Calculated properties

Rh2Au2Zn3 (R-3m) was studied in r2SCAN meta-GGA, where its CIELAB lightness equals 81, its colour parameter a* equals 1, its CIELAB b* (+ yellow, − blue) equals 1 and its chroma in the CIE L*a*b* colour space equals 2. Within r²SCAN+rVV10, C8H24Cl2CuN4O8 (P-1) is found to have a C 2p PDOS per atom integrated over occupied states of 3.0, a DOS-weighted average of E − E_VBM over occupied C 2p states of -5.80 eV, an O 2p PDOS per atom integrated over occupied states of 4.7, a DOS-weighted average of E − E_VBM over occupied O 2p states of -4.33 eV, a Cl 3p PDOS per atom integrated over occupied states of 1.4 and a DOS-weighted average of E − E_VBM over occupied Cl 3p states of -8.87 eV. Within r2SCAN meta-GGA, LuNi4As2 (P42/mnm) is found to have a G of 68.0 GPa, an elastic modulus of 179 GPa, a negative ratio of transverse to axial strain of 0.32, a ρ of 9.81 g/cm3, an inverse volume compressibility of 165 GPa and a universal anisotropy index A^U of 0.21. Co7Al (Fm-3m) was studied in r2SCAN meta-GGA, where its ΔHf equals -0.07 eV atom⁻¹.